Computed values

formula; space group; case; functional; remark; result
Ca2ScPt7Si3; #119; -; DFT-r2SCAN; -; "imaginary part of the dielectric constant due to interband transitions at 3 eV 13; imaginary part of the dielectric constant due to interband transitions at 5 eV 7.8"
SrFe4Sn6; #42; -; DFT-r2SCAN; metallic, and in good metals electrons carry most of the heat; "ratio of bulk modulus to shear modulus 1.97; longitudinal speed of sound 3.94 km s⁻¹; shear wave velocity 2.17 km s⁻¹; mean acoustic wave velocity 2.42 km s⁻¹; ΘD 259 K; minimum lattice thermal conductivity κ_min 0.60 W/m·K"
CsKMn2Br6; #15; -; r²SCAN+U+rVV10; -; net spin moment 0.0 Bohr magnetons per atom
Ca2PdO3; #71; -; DFT-r2SCAN; -; "rate of change of the band gap with pressure 1.5 meV/GPa; calculated band gap volume deformation potential -0.18 eV; calculated dE_g^dir/d ln V -1.42 eV; bulk modulus 116 GPa"
NaAgF3; #14; -; DFT-r2SCAN; -; "shortest Ag–F distance 2.06 angstrom; shortest Na–F distance 2.26 angstrom"
BaBiAs2; C2/m; -; r²SCAN+rVV10; -; electronic density of states at the Fermi level N(EF) 0.11 per eV per atom
Mn2PtO6; #150; -; r²SCAN+U; -; "mean Bader basin volume V_Bader of Mn 6.8 Å³; mean Bader basin volume V_Bader of Pt 11.7 Å³; mean Bader basin volume V_Bader of O 10.3 Å³"
Tl2Ca2O5; Cmc21; -; DFT-r2SCAN; -; calculated energy gap 1.3 eV
Li3WRh4; #139; -; DFT-r2SCAN; -; "R at λ = 450 nm 59 %; R at λ = 550 nm 62 %; R at λ = 633 nm 64 %; R at λ = 650 nm 64 %"
LaFeC2; #9; -; DFT-r2SCAN; -; "EFG Vzz (La) 3.85 ×10²¹ V/m²; EFG asymmetry (La) 0.83; abs(CQ) for La 19.2 MHz; maximum lanthanum nuclear quadrupole resonance (NQR) frequency 3.81 MHz; EFG Vzz (Fe) 8.70 ×10²¹ V/m²; EFG asymmetry (Fe) 0.74"
Ga4SiSe7; #7; -; r²SCAN+rVV10; -; E(VB) − E(VB−1) 0.04 eV
CdMn5Cl12; #12; -; r²SCAN+U+rVV10; -; "in-plane effective mass of holes 2.0 m₀; effective hole mass for density of states calculations 4.0 m₀; effective density of states in the valence band at room temperature 2e+20 per cm³; splitting between the top valence band and the next same-spin band 0.00 eV; separation of the valence-band edges of the two spin channels 0.09 eV"
BaCoNpO5; #15; -; r²SCAN+U; -; "formation energy relative to the convex hull 56 meV atom⁻¹; theoretical density 6.59 g/cc; ΔEf with SOC -2.826 eV atom⁻¹"
Ti3TaGe2C2; #156; -; DFT-r2SCAN; -; "EFG Vzz (Ta) 2.91 ×10²¹ V/m²; EFG asymmetry (Ta) 0.00; abs(CQ) for Ta 223 MHz; maximum tantalum nuclear quadrupole resonance (NQR) frequency 47.8 MHz"
C5H8N2O; #2; -; r²SCAN+rVV10; -; "effective mass of holes in a direction inclined at 29° to [111] 6.6 m₀; effective mass of holes in a direction inclined at 21° to [01−1] 16 m₀; effective mass of holes in a direction inclined at 9° to [1−1−1] 35 m₀"
Ca2Au2In; P4/mbm; -; DFT-r2SCAN; -; "elastic constant C11 75.0 GPa; elastic constant C12 52.1 GPa; elastic constant C13 47.5 GPa; elastic constant C33 66.6 GPa; elastic constant C44 29.5 GPa; elastic constant C66 25.1 GPa"
ScMgIrPt; P4mm; -; DFT-r2SCAN; -; "elastic constant C11 227 GPa; elastic constant C12 128 GPa; elastic constant C13 108 GPa; elastic constant C33 254 GPa; elastic constant C44 79.1 GPa; elastic constant C66 97.5 GPa"
Hf3Mo2Pt; P-3m1; -; DFT-r2SCAN; -; "5d orbital population per Hf atom (occupied states) 2.9; DOS-weighted average of E − EF over occupied Hf 5d states -2.11 eV; 4d orbital population per Mo atom (occupied states) 5.5; DOS-weighted average of E − EF over occupied Mo 4d states -1.44 eV; 5d orbital population per Pt atom (occupied states) 8.7; DOS-weighted average of E − EF over occupied Pt 5d states -4.28 eV"
Y2AuIn3; #25; -; DFT-r2SCAN; -; Fermi-level density of states g(EF) in the presence of SOC 0.51 per eV per atom
TiMnAl6; #123; -; DFT-r2SCAN; metallic, and in good metals electrons carry most of the heat; "ratio of bulk modulus to shear modulus 1.13; longitudinal speed of sound 8.00 km s⁻¹; shear wave velocity 5.10 km s⁻¹; mean acoustic wave velocity 5.61 km s⁻¹; ΘD 679 K; minimum lattice thermal conductivity κ_min 1.7 W/m·K"
Ag2Zn5Ga5; #12; -; DFT-r2SCAN; -; electronic density of states at the Fermi level N(EF) 0.28 per eV per atom
La4RhIrSe2; #10; 193Ir Mössbauer spectrum; r²SCAN+rVV10; -; δ(Ir) relative to metallic Ir 3.82 mm/s
TiNb5Sb2; #115; -; DFT-r2SCAN; -; "average Ti Bader charge 1.04 e; average Nb Bader charge 0.28 e; average Sb Bader charge -1.23 e"
Ca2Rh3Ir2B4; #69; -; DFT-r2SCAN; -; "elastic constant C11 387 GPa; elastic constant C12 91.5 GPa; elastic constant C13 101 GPa; elastic constant C22 258 GPa; elastic constant C23 128 GPa; elastic constant C33 393 GPa"
CsCu3Sc2S5; #63; -; DFT-r2SCAN; -; "abs(CQ) for Sc 8.36 MHz; maximum scandium nuclear quadrupole resonance (NQR) frequency 1.76 MHz"
C8H10Br2CdN6O2; #2; -; r²SCAN + SOC; -; "valence-band spin splitting Δv 0.00 meV; valence-band spin-splitting strength αv 0.00 eV Å; spin-orbit-induced spin splitting in the conduction band 0.00 meV; conduction-band spin-splitting coefficient α 0.00 eV Å"
Zr6PdSb2; #189; -; DFT-r2SCAN; -; resistivity–mean free path product along the worst axis 53.8 ×10⁻¹⁶ Ω m²
Rb5BrCl4; #12; -; r²SCAN+rVV10; -; "formation energy relative to the convex hull 7 meV atom⁻¹; cohesive energy (E_coh) 3.30 eV atom⁻¹; theoretical density 2.99 g/cc"
Ga4SnSb2Se; I-42m; -; r²SCAN+rVV10 shifted to the HSE06 gap; -; "long-wavelength refractive index 3.74; high-frequency dielectric constant 14.0; n at 589 nm 4.55; long-wavelength birefringence 0.083; Δn at 589 nm 0.134; threshold energy for direct absorption of 1 per micrometer 0.83 eV"
TlZr2TaO8; Cmmm; -; DFT-r2SCAN; -; cell volume per atom 13 Å^3/atom
ScMn3Rh4; #229; -; r²SCAN + SOC; -; "manganese orbital moment m_orb for S ∥ a 0.013 μB; rhodium orbital moment m_orb for S ∥ a 0.008 μB"
Mg2GaPN4; Pmn21; -; DFT-r2SCAN; -; "m*h,a 0.72 m₀; c-axis hole effective mass 6.4 m₀; hole effective mass along [010] 12 m₀"